{"formula": "CuAg", "sg": "No. 191", "xc": "optB86b-vdW", "cell volume per atom [A^3/atom]": 16.6}
{"formula": "Y3C", "sg": "No. 167", "xc": "DFT (r2SCAN)", "cell volume per atom [A^3/atom]": 25.2}
{"formula": "ordered GeS0.5SeTe0.5", "sg": "No. 156", "xc": "SCAN+rVV10", "cell volume per atom [A^3/atom]": 23.4}
{"formula": "Ga2B2AsBi3", "sg": "No. 5", "xc": "SevenNet-0 (machine-learned potential)", "remark": "doubtful: it relaxed to a cell whose proportions differ from the given one's by over 8%", "cell volume per atom [A^3/atom]": 23.8}
{"formula": "BaSrO4", "sg": "Cmmm", "case": "+1% biaxial strain in the (100) plane", "xc": "DFT (r2SCAN)", "cell volume per atom [A^3/atom]": 15.6}
{"formula": "Ga2AlBi3", "sg": "Pmm2", "xc": "DFT-PBEsol", "cell volume per atom [A^3/atom]": 31.9}
{"formula": "ZrSSe", "sg": "No. 186", "xc": "DFT (LDA)", "cell volume per atom [A^3/atom]": 22.8}
{"formula": "CsOsF6", "sg": "No. 148", "case": "uniaxially strained by +1.5% along [1-100]", "xc": "DFT-PBEsol", "remark": "doubtful: two programs disagree under PBEsol", "cell volume per atom [A^3/atom]": 18.5}
{"formula": "HgAlSF", "sg": "No. 156", "xc": "PET-MAD-S 1.6+D3(BJ) (machine-learned potential)", "cell volume per atom [A^3/atom]": 23.0}
{"formula": "Rb2PbZnF6", "sg": "No. 225", "xc": "DFT (LDA)", "cell volume per atom [A^3/atom]": 16.3}
{"formula": "Nb4C3", "sg": "No. 12", "xc": "PET-MAD-S 1.6 (machine-learned potential)", "cell volume per atom [A^3/atom]": 12.6}
{"formula": "MgSiPAs", "sg": "No. 24", "xc": "PET-MAD-S 1.6 (machine-learned potential)", "cell volume per atom [A^3/atom]": 22.2}
{"formula": "HgGaAlSeTe3", "sg": "No. 1", "xc": "HSEsol", "cell volume per atom [A^3/atom]": 29.9}
{"formula": "Au2MgSiTe4", "sg": "No. 82", "xc": "DFT-PBEsol", "cell volume per atom [A^3/atom]": 29.9}
{"formula": "Cd2InPN4", "sg": "No. 31", "xc": "DFT (r2SCAN)", "cell volume per atom [A^3/atom]": 13.4}
{"formula": "VCdI4", "sg": "C2/m", "xc": "r²SCAN+D3(BJ)", "cell volume per atom [A^3/atom]": 34.3}